DFT results

Formula	Space group	System	Functional	Result
Pt3Ag2	I4/mmm	-	MACE-MPA-0 (machine-learned potential)	bulk modulus 157 GPa
GaAlSb2	R3m	neutral Cu interstitial, 32-atom cell	r2SCAN	largest shift of a host atom 0.108 Å